Within B3LYP-D4/C-PCM, the aqueous cleavage of the Ga-N bond of Ga(OH)2(H2O)-NHGa(OH)2(H2O) (a cluster model of GaN) by two HF (3 further explicit waters, etchant at 1 mol/L, its parts already together, a path on which the metal first binds the new group) (remark: this method missed its lab check; rough, as its top isn't a saddle; the metal has fewer neighbors than in many solids, so may react far more easily than its film; the metal may hold too few waters; ωB97M-V's barriers on metals are below measured ones; forms with a further bridge, which can be much lower, were left out) is found to have a Gibbs energy rise at 25 °C (between the two points that set ωB97M-V's barrier) of 61.7 kJ/mol. Within rev-vdW-DF2//r2SCAN+rVV10, the reaction Mg* + 2 Cl* + 2 Hhfac(g) → Mg vacancy + Mg(hfac)2(g) + 2 HCl(g) at a top Mg atom (originally bonded to 5 Cl) on MgCl<sub>2</sub>(10-14) (1.56 nm² surface cell) (remark: r2SCAN+rVV10 missed its lab check on which materials etch) is found to have an overall reaction energy per atom removed of 1.70 eV. Within optB88-vdW//r2SCAN+rVV10, the reaction Mo(CO)6 → Mo(CO)5* + CO* at a full inhibitor layer of pyridine (bound by pyridine → C5H4N* + ½ H2; 4.6 per nm²), less one molecule per cell, on bare Mo(110) (1.54 nm² cell) (remark: not checked against measurements; the top may be a constrained point on the way into the layer) is found to have a transition-state energy (relative to the separated reactants) of -0.22 eV and a shift of the transition-state energy by the inhibitor (inhibited less uninhibited surface, each at its best site) of 4.10 eV. Within binary-encounter-Bethe (BEB) theory on Hartree-Fock orbitals with an ωB97M-V threshold, gaseous MoO(Me-amd)2 (name: bis(N,N'-dimethylacetamidinato)oxomolybdenum) (remark: not checked against measurements; Hartree-Fock's electronic state may differ from DFT's) is found to have an electron-impact ionization rate coefficient (Maxwellian electrons, kT = 2 eV) of 1.9e-15 m³/s, an electron-impact ionization rate coefficient (Maxwellian electrons, kT = 3 eV) of 9.7e-15 m³/s, an electron-impact ionization rate coefficient (Maxwellian electrons, kT = 5 eV) of 4.9e-14 m³/s and an electron-impact ionization rate coefficient (Maxwellian electrons, kT = 10 eV) of 2.3e-13 m³/s. the gas-phase dissociative electron attachment e⁻ + CF3CH2CF3 → CF3CH2⁻ + CF3 (parent molecule: 1,1,1,3,3,3-hexafluoropropane) was studied in PBE0-D3(BJ)//ωB97X-D3(BJ) (remark: not checked against measurements), where its thermochemical threshold energy at 0 K equals 2.68 eV. HfO<sub>2</sub>, tetragonal, S.G. P42/nmc, 6.25% of cation sites occupied by Si (fully relaxed Hf<sub>30</sub>Si<sub>2</sub>O<sub>64</sub> supercell, one special quasi-random structure) was studied in r2SCAN+rVV10 (remark: not checked against measurements; the tetragonal cell is distorted, and is tetragonal only on average; the cell is held, and may deform if free), where its mean optical permittivity equals 4.65. gaseous Ti(OiPr)3 (name: triisopropoxotitanium) was studied in ωB97M-V//ωB97X-D3(BJ), where its Ti 3d share of the extra electron's orbital in the relaxed anion equals 68 %, its Ti 4s share of the extra electron's orbital in the relaxed anion equals 27 % and its root-mean-square radius of the extra electron's orbital in the relaxed anion equals 1.8 Å. an intermediate of the gas-phase ligand exchange Rh(acac)(cod) + Al(CH3)3 → Rh(CH3)(cod) + Al(acac)(CH3)2 (singlet, with both the old and the new bonds; acac: acetylacetonate, cod: 1,5-cyclooctadiene) was studied in PBE0-D3(BJ)//ωB97X-D3(BJ) (remark: not checked against measurements), where its enthalpy at 298 K relative to the separated reactants equals -79.6 kJ/mol. Oxygen trapped by the aluminum vacancy in cubic ScAl<sub>3</sub> (space group Pm-3m, cubic) (relative to the vacancy-free host, O adjacent to 3 Al and 2 Sc, H<sub>2</sub>O as O source and H<sub>2</sub> as by-product, pure Al as reservoir for the removed Al) was studied in RPBE on rescaled r2SCAN geometries (remark: not checked against measurements), where its solution energy (without zero-point energy) equals 0.91 eV and its solution energy (with zero-point energy from r2SCAN) equals 0.68 eV. Within hybrid DFT (HSE06), a vacancy of O in HfO2 (space group Pca21) (on the O site with 4 Hf neighbours at a mean 2.18 Å, net spin 1 μB at charge -1 and 0 μB at charge -2) is found to have a transition level above valence band (-1/-2) of 5.53 eV and a transition level below conduction band (-1/-2) of 0.56 eV. a vacuum-separated Hf<sub>0.5</sub>Zr<sub>0.5</sub>O<sub>2</sub> (001) slab containing 6 cation planes and constructed from the non-centrosymmetric orthorhombic structure (space group Pca2_1) (alternating hafnium and zirconium planes, polar c axis, 2 HCl taken up for every 26 Å² of each face, faces designated by the polarization as cut) was studied in r2SCAN+rVV10 (remark: not checked against measurements; the film left that phase as it relaxed, and what it became depends on the search), where its mean cation Bader charge in cation layer 1 (counted from the polarization's positive face) equals 2.62 e, its mean cation Bader charge in cation layer 2 (counted from the polarization's positive face) equals 2.67 e, its mean cation Bader charge in cation layer 3 (counted from the polarization's positive face) equals 2.67 e, its mean cation Bader charge in cation layer 4 (counted from the polarization's positive face) equals 2.67 e, its mean cation Bader charge in cation layer 5 (counted from the polarization's positive face) equals 2.67 e and its mean cation Bader charge in cation layer 6 (counted from the polarization's positive face) equals 2.62 e. An ordered alloy with Y substituting for 1 of 2 Al atoms in AlN (space group P6<sub>3</sub>mc, hexagonal) (B4 (wurtzite) lattice, electrically neutral P3m1 cell of AlYN<sub>2</sub>, layered ordering with all-Y (0001) planes, [-12-10] shear deformation on (10-10), all other stresses held at zero) was studied in DFT (r2SCAN), where its volume change (at 1.4% shear strain) equals 0.0 %, its volume change (at 3.5% shear strain) equals 0.0 %, its volume change (at 7% shear strain) equals 0.0 %, its volume change (at 10.5% shear strain) equals -0.1 %, its volume change (at 12.2% shear strain) equals -0.1 % and its volume change (at 14% shear strain) equals -0.2 %. Within DFT (PBEsol), tetragonal PdHf<sub>2</sub> (space group I4/mmm, tetragonal) (structure optimized with r2SCAN) is found to have a ballistic conductance per area (across the (001) plane) of 0.597 ×10¹⁵ S/m², a ballistic conductance per area (across the (100) plane) of 0.622 ×10¹⁵ S/m², a ballistic conductance per area (across the (110) plane) of 0.603 ×10¹⁵ S/m², a ballistic conductance per area (across the (101) plane) of 0.620 ×10¹⁵ S/m² and a ballistic conductance per area (across the (111) plane) of 0.608 ×10¹⁵ S/m². Within RPBE//rev-vdW-DF2, CH<sub>3</sub>CH<sub>2</sub>O adsorbed on Rh(111) with an Cl precoverage of 6.0 nm⁻² (surface cell area 1.01 nm²) (remark: the same calculation in rev-vdW-DF2 missed its lab check on clean surfaces) is found to have a formation energy (against CH4(g), H2O(g) and H2(g)) of 2.82 eV and a change in adsorption energy from the clean surface (positive if weaker) of 0.49 eV. Within PBE0-D3(BJ)/SMD//B3LYP-D4 with no outer waters, the aqueous conversion of [ZnCl2(H2O)2] (tetrahedral, singlet) to [ZnCl2(H2O)4] (octahedral, singlet) (liquid water as the balancing species) (remark: not checked against measurements) is found to have a standard Gibbs energy change at 25 °C of 29.5 kJ/mol. Within r2SCAN with spin–orbit coupling, D022 TaNi3 (space group I4/mmm) (remark: not checked against measurements) is found to have a ballistic conductance per area (across the (001) plane) of 0.514 ×10¹⁵ S/m², a ballistic conductance per area (across the (100) plane) of 0.554 ×10¹⁵ S/m², a ballistic conductance per area (across the (110) plane) of 0.603 ×10¹⁵ S/m², a ballistic conductance per area (across the (101) plane) of 0.546 ×10¹⁵ S/m², a ballistic conductance per area (across the (111) plane) of 0.592 ×10¹⁵ S/m² and a ballistic conductance per area (mean over all planes) of 0.560 ×10¹⁵ S/m². α-MoSi2 (space group I4/mmm) was studied in DFT (r2SCAN), where its lattice constant a equals 3.202 Å and its lattice constant c equals 7.818 Å. Experimentally, it has a = 3.2, c = 7.86 Å (C11b). Within rev-vdW-DF2, the reaction TaCp(CO)4* → TaCp(CO)3* + CO* on Al-terminated Al3Ta(110) is found to have a Ta-C distance in the transition state (breaking bond) of 3.09 Å, a magnitude of the transition state's imaginary frequency (rigid slab) of 33 cm-1, a net Bader charge on the adsorbate in the transition state of -3.06 e and a zero-point correction to the forward barrier of 0.00 eV. A substitutional carbon impurity at the indium site (C<sub>In</sub>) in bixbyite In<sub>2</sub>O<sub>3</sub> (space group Ia-3, cubic) (In site with C2 symmetry, +1 charge state, off-site C resembling an interstitial-vacancy pair, free-carrier scattering neglected, defect concentration 1×10²⁰ cm⁻³) was studied in PBEsol (partly with r2SCAN force constants) + T-matrix and Boltzmann transport (remark: the same calculation in r2SCAN missed its lab check on dopants that give free carriers; the defect's scattering is probably a little low; rough, as an atom is too loosely held to be harmonic), where its reduction of the lattice thermal conductivity at 300 K equals 34 % and its added thermal resistivity at 300 K equals 40 m K/kW. Within RPBE on r2SCAN geometries, [100](010) slip in orthorhombic TiSi (space group Pnma, orthorhombic) (cut between planes with d = 1.82 Å, axes chosen so that a > c > b) (remark: not checked against measurements) is found to have a unstable stacking fault energy (relaxed only along the normal) of 2077 mJ/m². A substitutional magnesium impurity at the aluminum site (Mg<sub>Al</sub>) in rhombohedral AlF<sub>3</sub> was studied in r2SCAN with HSE06 band edges + a polaron self-interaction correction (remark: this method missed its lab check on levels), where its zero phonon line (electron capture at charge 0) equals 7.35 eV, its relaxation energy (electron capture at charge 0) equals 2.20 eV, its mean phonon energy (electron capture at charge 0) equals 56 meV, its lower bound on the Huang Rhys factor (electron capture at charge 0) equals 39.1, its classical barrier to nonradiative capture (electron capture at charge 0) equals 3.00 eV and its emission width at 300 K (electron capture at charge 0) equals 0.93 eV. Within r2SCAN+rVV10 on r2SCAN geometries, an extra Co atom in amorphous Al2O3 (charge -1, Fermi level at mid-gap, mean over cells' lowest sites) (remark: not checked against measurements; a learned potential made the glass; the glass settled further in some cells) is found to have a solution energy (against bulk Co) of 4.26 eV and a solution energy (against a free Co atom) of -0.63 eV. Within DFT (r2SCAN), an O atom (bonded to 1 Ga and 2 Zn at 1.85 to 1.95 Å) in amorphous oxide with a metal composition of In:Ga:Zn = 5:1:3 (quenched sample no. 2, free of defects) (remark: such values missed their lab check; a learned potential made the glass) is found to have a quadrupole coupling C_Q of ¹⁷O of 4.50 MHz and a field-gradient asymmetry η of 0.52. Within ωB97M-V//ωB97X-D3(BJ), the gas-phase ion-pair formation e⁻ + Ge(tBu)Cl3 → Ge(tBu)Cl2⁺ + Cl⁻ + e⁻ (remark: not checked against measurements) is found to have a thermochemical threshold energy at 0 K of 7.77 eV.